Simulation summary

| crystal | case | method | remark | single-layer 2D elastic constant C11 [N/m] | single-layer 2D elastic constant C12 [N/m] |
|---|---|---|---|---|---|
| sliding vdW homobilayer of GaSe (0° twist, initial stacking AbbA BccB, final stacking AbbA CaaC) | strain: -2% biaxial, stacking order: bottom → top, anions: uppercase | LDA | not checked against measurements | 92.5 | 25.0 |
| WSSe bilayer sliding from AbA BcB to AbA CaC stacking, lower layer Se-W-S and upper layer S-W-Se from the bottom | out-of-plane pressure of 4 GPa, stacking labeled bottom to top, anions in uppercase | LDA | not checked against measurements | 145.8 | 27.4 |
| two parallel WGe2N4 layers sliding from AbBcBbA BcCaCcB to AbBcBbA CaAbAaC registry | anion positions in capital letters, lowest atomic plane first | r²SCAN+rVV10 | not checked against measurements | 497.8 | 153.9 |
| a bilayer of PtSSe (Se-Pt-S from the bottom) on PtSSe (S-Pt-Se from the bottom) sliding from AbC AcB to AbC BaC stacking | sites lettered from the bottom, anions in capitals | LDA | not checked against measurements | 80.2 | 21.8 |
| sliding vdW homobilayer of GaS (0° twist, initial stacking AbbA BccB, final stacking AbbA CaaC) | strain: -2% biaxial, stacking order: bottom → top, anions: uppercase | r²SCAN+rVV10 | not checked against measurements | 108.8 | 31.2 |